First-principles data

cluster of 5 Mg atoms on Ru(0001) precovered with 0.25 ML of O at hcp sites in a (2×2) pattern, most stable isomer lying flat on the surface; r²SCAN+rVV10 (remark: the slab's magnetism may be an artefact); minimum Mg–Mg distance within the cluster 2.92 angstrom; minimum distance to surface O atoms 1.96 angstrom; Σq_Bader over the cluster atoms 6.02 e; Hirshfeld-partitioned net spin moment on the supported cluster 0.0 Bohr magnetons; cluster–support adhesion energy, E_adh (gas-phase cluster fixed in the adsorbed geometry as reference, positive for binding) 10.95 eV
Mg_2/β-Si₃N₄(0001) (bare surface), most stable isomer lying flat on the surface; r²SCAN+rVV10 (remark: the surface is metastable, as it has a lower form); minimum Mg–Mg distance within the cluster 3.58 angstrom; minimum distance to surface N atoms 2.07 angstrom; Σq_Bader over the cluster atoms 3.36 e; Hirshfeld-partitioned net spin moment on the supported cluster 0.1 Bohr magnetons; cluster–support adhesion energy, E_adh (gas-phase cluster fixed in the adsorbed geometry as reference, positive for binding) 6.88 eV
2-atom Mg cluster on single-layer hexagonal BN, most stable isomer lying flat on the surface; r²SCAN+rVV10; minimum Mg–Mg distance within the cluster 3.48 angstrom; minimum distance to surface N atoms 3.74 angstrom; Σq_Bader over the cluster atoms 0.10 e; Hirshfeld-partitioned net spin moment on the supported cluster 0.0 Bohr magnetons; cluster–support adhesion energy, E_adh (gas-phase cluster fixed in the adsorbed geometry as reference, positive for binding) 0.29 eV
Mg_4 cluster on α-cristobalite SiO₂(101) (2.4 OSiMe3/nm², 2.4 OH/nm²), most stable isomer lying flat on the surface; r²SCAN+rVV10 (remark: the flat form isn't level); minimum Mg–Mg distance within the cluster 3.05 angstrom; minimum distance to surface H atoms 3.18 angstrom; Σq_Bader over the cluster atoms 0.16 e; Hirshfeld-partitioned net spin moment on the supported cluster 0.0 Bohr magnetons; cluster–support adhesion energy, E_adh (gas-phase cluster fixed in the adsorbed geometry as reference, positive for binding) 0.36 eV